## a-Te0.6Sb0.21Ge0.19
r2SCAN with HSE06's shift results
remark: a learned potential made the glass; this method failed a lab check: Tauc gap, between like materials
calculated optical band gap Eg from the Tauc plot: 0.663 eV

## amorphous Hf45Al26Zr22Ti7 oxide
r2SCAN+rVV10 results
remark: a learned potential made the glass
volumetric mass density: 6.938 g/cm³
modulus of elasticity: 141 GPa
average number of nearest neighbors per cation: 6.02
mean bond length ⟨d⟩: 2.049 Å
formation energy relative to the pure elements: -3.56 eV per atom

## a-Al0.39Hf0.32Zr0.2La0.09O1.76
r2SCAN with HSE06's shift results
remark: a learned potential made the glass
calculated optical band gap Eg from the Tauc plot: 5.54 eV
refractive index at 633 nm: 1.974

## amorphous Ni-B alloy (20 at.% B, balance Ni)
r²SCAN results
remark: a learned potential made the glass
volumetric mass density: 8.466 g/cm³
average coordination number Z: 11.9
mean bond length ⟨d⟩: 2.375 Å
formation energy relative to the pure elements: -0.0566 eV per atom